Simulation summary

## cubic K2CrF6 [Fm-3m]
GGA-PBEsol results
volume: 15.1 Å³ per atom